At the B2GP-PLYP-D3(BJ)//ωB97X-D3(BJ) level, the gas-phase ion-pair formation e⁻ + C2F5CH=CH2 → CH2CHCF2⁺ + CF3⁻ + e⁻ (parent molecule: 3,3,4,4,4-pentafluoro-1-butene) (remark: not checked against measurements) shows a thermodynamic threshold energy at 0 K of 9.47 eV. At the PBE0-D3(BJ)//ωB97X-D3(BJ) level, the gas-phase dissociative electron attachment e⁻ + ZnMe(OCH2CF3) → Zn(OCH2CF3) + CH3⁻ (remark: not checked against measurements) shows a thermodynamic threshold energy at 0 K of 3.21 eV. According to B2GP-PLYP-D3(BJ)//ωB97X-D3(BJ), the gas-phase dissociative ionization e⁻ + AuMe3(PMe3) → AuMe3 + PMe3⁺ + 2 e⁻ (remark: not checked against measurements) has a thermodynamic threshold energy at 0 K of 9.63 eV. According to r2SCAN-D4//ωB97X-D3(BJ), the TaCl$_4$(OH$_2$)⁻ + Cl dissociation channel of electron attachment to an isolated TaCl$_5$(OH$_2$) molecule (remark: not checked against measurements) has a thermodynamic threshold energy at 0 K of 2.28 eV. At the B2GP-PLYP-D3(BJ)//ωB97X-D3(BJ) level, the AsF$_2$⁻ + F dissociation channel of electron attachment to an isolated AsF$_3$ molecule (remark: not checked against measurements) shows a thermodynamic threshold energy at 0 K of 3.85 eV. At the PBE0-D3(BJ)//ωB97X-D3(BJ) level, the gas-phase dissociative electron attachment e⁻ + PhNO2 → C6H4NO2 (SMILES O=[N+]([O-])c1[c]cccc1) + H⁻ (parent molecule: nitrobenzene) (remark: not checked against measurements) shows a thermodynamic threshold energy at 0 K of 4.19 eV. According to r2SCAN-D4//ωB97X-D3(BJ), the gas-phase dissociative electron attachment e⁻ + HfEt → Hf + C2H5⁻ (remark: not checked against measurements; an atom's spin-orbit lowering may be too small) has a thermodynamic threshold energy at 0 K of 3.05 eV. At the ωB97M-V//ωB97X-D3(BJ) level, the gas-phase dissociative ionization e⁻ + SbH2(vinyl) → SbH2 + C2H3⁺ + 2 e⁻ (remark: not checked against measurements) shows a thermodynamic threshold energy at 0 K of 11.18 eV.